{"formula": "MnFe₆Ga", "sg": "No. 187", "xc": "HSE06", "net magnetic moment [μB per atom]": 2.73}
{"formula": "V₄MoMn₅", "sg": "No. 123", "xc": "PET-OMat-S (machine-learned potential)", "lowest optical phonon at the zone centre (negative if imaginary) [cm⁻¹]": 75.37}
{"formula": "YZrGe", "sg": "No. 139", "case": "(001) surface, t_film = 7.9 Å", "xc": "PBEsol", "surface energy [J/m²]": 0.96}
{"formula": "YNb₂Ru₃", "sg": "No. 123", "case": "neutral antisite Ru on the Nb sublattice, vs. pure elements, 24 atoms/cell", "xc": "PBEsol", "formation energy [eV]": 1.64}
{"formula": "YBi₃Mo₄N₁₂", "sg": "No. 5", "xc": "r2SCAN", "onset of strong absorption (10 per μm) [eV]": 2.082, "reflectance at 589 nm [%]": 35.55, "refractive index at 589 nm": 3.886, "extinction coefficient at 589 nm": 0.494, "refractive index at 193 nm": 2.073, "extinction coefficient at 193 nm": 2.087}
{"formula": "ordered Cd₀.₅Zn₀.₅S₀.₇₅Se₀.₂₅", "sg": "No. 160", "case": "neutral S monovacancy (next to 4 Cd), supercell of 32 atoms", "xc": "r2SCAN", "mean outward shift of the defect site's first shell of neighbours [Å]": -0.374, "largest shift of a host atom [Å]": 0.481}
{"formula": "TaMo₇N₈", "sg": "No. 8", "case": "neutral Mo monovacancy (site 1 of 5), supercell of 32 atoms", "xc": "PBEsol", "density of states within about 0.4 eV of the Fermi level [states/eV per atom]": 0.435}
{"formula": "PdAuIn", "sg": "No. 166", "case": "(11-20) surface, t_film = 4.4 Å", "xc": "HSE06", "density of states within about 0.2 eV of the Fermi level [states/eV per atom]": 0.450}
{"formula": "AuAgF6", "sg": "P312", "case": "neutral F vacancy, 24-atom cell", "xc": "HSE06", "theoretical widest gap near the Fermi level [eV]": 1.413, "theoretical gap between filled and empty levels [eV]": 1.413, "net spin moment of the cell [μB]": 1, "largest spin moment on one atom [μB]": 0.547}
{"formula": "Ru₂Ni₃Al₂Si₃", "sg": "No. 38", "xc": "LDA", "remark": "doubtful: it includes the strain energy of another functional's geometry", "energy of mixing from Ru2Ni3Al5 and Ru2Ni3Si5 in the Cmmm structure [meV/atom]": -62.61}
{"formula": "Hf2SSe3", "sg": "Pmn21", "xc": "optB88-vdW", "remark": "doubtful: it includes the strain energy of another functional's geometry", "formation energy [eV per atom]": -1.52}
{"formula": "TaOCl₂Br", "sg": "No. 12", "xc": "r2SCAN+D3(BJ)", "lattice constant a [Å]": 13.10, "lattice constant b [Å]": 3.802, "lattice constant c [Å]": 11.34}
{"formula": "ordered Cd₀.₄Zn₀.₆Se", "sg": "No. 160", "case": "(11-20) surface, t_film = 6.1 Å", "xc": "SOGGA", "electron affinity [eV]": 3.94}
{"formula": "YScSb2", "case": "(001) film, about 8 Å thick ({110} on the underlying cubic axes), with As for the outermost Sb", "xc": "PBEsol", "remark": "doubtful: the gap is so narrow that the bands may be crossed or inverted", "theoretical band gap [eV]": 0.10}
{"formula": "HfRhP", "sg": "No. 157", "case": "neutral antisite Rh on the P sublattice (next to 3 Hf and 6 Rh), supercell of 27 atoms", "xc": "PBEsol", "density of states within about 0.4 eV of the Fermi level [states/eV per atom]": 0.563}
{"formula": "FeCo2", "sg": "C2/m", "case": "(001) surface, 7.9 Å film", "xc": "r2SCAN", "remark": "doubtful: it includes the strain energy of another functional's geometry", "surface energy [J/m²]": 2.90}